Computed values

| formula | system | method | remark | ⁷¹Ga QCC (C_Q) [MHz] | EFG asymmetry parameter η |
|---|---|---|---|---|---|
| amorphous InGaZnO4 quenched at 3 K/ps | Ga atom (bonded to 6 O; 4.00 Å from the defect) at an O vacancy (charge +2; the missing O was bonded to 2 In, 1 Ga and 1 Zn; nearest metals In at 2.0 Å, Zn at 2.1 Å, Ga at 2.3 Å, In at 2.8 Å and In at 2.8 Å) | DFT-r2SCAN | such values missed their lab check; a learned potential made the glass; includes a lasting rearrangement of the glass | -14.0 | 0.42 |